DFT results

crystal, system, theory, remark, ground-state Bader charge of Sn [e], "final-state Bader charge of Sn, including the core-hole charge [e]", "ΔN_Bader of the adsorbate (core-hole state minus ground state, overestimates charge transfer)"
pristine Cu(111), "Sn atom (bonded to 4 N, and to 2 Cu of the surface) of intact adsorbed Sn(NMe2)4, coverage 0.67 per nm²", r²SCAN on r²SCAN+rVV10 geometries, "partly dissociated, with a bond stretched by over 18%; at best metastable, as a reacted form is lower", 1.61, 1.67, 0.88